Calculations on tetragonal NbWO4 in P-421m with r2SCAN yield a formation energy of -2.41 eV per atom.
With PBEsol, we obtain for HgBiOTe in Cmme (at 1.5 GPa) a volume of 22.5 Å³ per atom.
With PBEsol, we obtain for CsNdO2 in R-3m (at 8 GPa) a change in volume of -8.274 %.
With r2SCAN, we obtain for InGa3P2Sb2 in P-4m2 (remark: without LO-TO splitting) a highest zone-center phonon frequency of 327 cm⁻¹.